With r2SCAN+rVV10, we obtain for the band of the torsion of OH bonded to Hf (one mode per cell) at the reacting site after the step Hf-O-H* + AlMe3 → Hf-O-AlMe2* + CH4 (earlier: HfCl4 binds at O-H and loses Cl as HCl, then H2O replaces the grafted group's Cl with OH, releasing HCl (three times)) on SiO2(101) (α-cristobalite, 4.9 single silanols/nm²) (1.6 nm² cell) (remark: such values missed their lab check in r2SCAN+rVV10; the product may have lower forms; less sure, as it couples to atoms that were held) a harmonic wavenumber of 373 cm-1 and a harmonic wavenumber with D in place of H of 301 cm-1.